Formula	Symmetry	Case	Method	Remark	Result	lab value
orthorhombic Zn₄HgSe₄Te	Imm2	ε_biax = +1.2% in the (001) plane	DFT (PBE)	-	hole mass (harmonic mean over directions) 0.124 m_e; energy relative to the unstrained cell 1.294 meV/atom; mean in-plane stress, positive in tension 0.719 GPa	-
rhombohedral Fe₁₁Mn₆Sm₂C₃	R3̄m	-	DFT (PBE)	-	lattice constant a 8.707 Å; lattice constant c 12.36 Å	-
wurtzite aluminum nitride	P6₃mc	under uniaxial strain of -1.2% in the [0001] direction	HSE06@PBE	-	calculated smallest direct gap 5.526 eV	unstrained AlN (wurtzite, P63mc): band gap = 6.2 eV (298 K)
monoclinic TaAs₂ (tantalum diarsenide)	C2/m	ε_biax = -0.8% in the (010) plane	DFT (PBEsol)	-	energy relative to the unstrained cell 2.644 meV/atom; mean in-plane stress, positive in tension -2.874 GPa	-
NiAs-type chromium antimonide	-	+3.6% (101̄0) biaxial strain, out-of-plane dimension fixed	DFT (PBEsol)	-	net magnetic moment 1.41 μB/atom	-
monoclinic Ga₃ScO₆	Cm	-	MACE-MPA-0+D3(BJ) (machine-learned potential)	-	volume 10.7 Å³/atom	-
tetragonal TmVO₄ (thulium vanadate)	I4₁/amd	under uniaxial strain of +2% in the [110] direction	DFT (PBE)	doubtful: the gap is so narrow that the bands may be inverted	mean electron effective mass 6.95 m_e	-
tetragonal BiCo₂AgO₄	P4/nmm	-	PBE+U	-	net magnetic moment 0.00 μB/atom	-
hexagonal AlCaGe	P6̄m2	-	DFT (PBEsol)	without LO-TO splitting	highest zone-center phonon frequency 375 cm-1	-
WMo2S6	P3m1	+2% uniaxial strain along [11-20]	PBE+D3(BJ)	-	volume 17.4 Å³/atom	-
HgZnS2	P63mc	-	WC	-	mean electron effective mass 0.07 m_e	-
orthorhombic SnHf₃O₈	Pmm2	under uniaxial strain of -2% in the [100] direction	PET-OMAD-S (machine-learned potential)	-	volume 11.0 Å³/atom	-